DFT results

CuTm3SiS7 (P63, no. 173) by r2SCAN shifted to the HSE06 gap -> n(0) 2.57, high-frequency relative permittivity 6.59, index of refraction at 589 nm 2.71, birefringence in the long-wavelength limit 0.059, Δn(589 nm) 0.077, Abbe coefficient 15
gamma-LiBO$_{2}$ by r2SCAN meta-GGA -> B/G 1.43, longitudinal wave velocity 10.7 km s⁻¹, shear wave velocity 6.46 km s⁻¹, average elastic wave velocity v$_{m}$ 7.14 km s⁻¹, θ$_{D}$ 1104 K, glass limit of κ$_{lat}$ 3.6 W/mK
Al$_{2}$Ag$_{4}$Sr$_{3}$ (No. 12) by r2SCAN meta-GGA -> bulk modulus B 41 GPa
MnCs$_{3}$F$_{7}$ (No. 127) by r2SCAN+U -> in-plane (ab) hole effective mass 2.1 m_0, hole effective mass along the c axis 42 m_0